Computed values

## the reaction HCOOH* → CHOH* + O* on Ir(211) precovered with 1.6 (EtCp) per nm², 1.82 nm² cell
harmonic transition-state theory on optB88-vdW//rev-vdW-DF2 results
remark: the same calculation in rev-vdW-DF2 missed its lab check on clean surfaces' barriers; any barrier to entering the layer is left out
log₁₀ of the reaction probability per gas-surface collision at 300 °C, without blocking by the layer: -0.4

## sinoite (disilicon dinitride oxide), C_{N}–N_{O} complex, charge +1, spin 1/2, about C1 symmetry, nucleus: O with 2 Si at 1.61 to 1.62 Å, 4.95 Å from the atom with the most spin
r2SCAN on HSE06 geometries results
remark: in a test radical the isotropic part was over 25% off the all-electron value
a_iso(¹⁷O): -1.52 MHz
anisotropic part b of the ¹⁷O hyperfine interaction (A∥ = a_iso + 2b): -0.25 MHz

## gaseous ScCl2(OSiMe3), name: dichloro(trimethylsiloxo)scandium
ωB97M-V without VV10//ωB97X-D3(BJ) results
dipole moment: 3.05 D

## slab of Pca2_1 Hf₀.₅Zr₀.₅O₂(111) in contact on both sides with the (111) surface of short-circuited platinum electrodes, 6 cation planes thick, ordered alloy, fcc Pt strained to fit the film, abrupt single-domain model, polarization counted from cubic fluorite, with 1/2 H added for each outermost cation at its top interface, polarized toward the top interface
LDA on r2SCAN+rVV10 geometries results
remark: not checked against measurements; an electrode reconstructed
internal electric field along the film normal (positive along the polarization): -1.4 MV/cm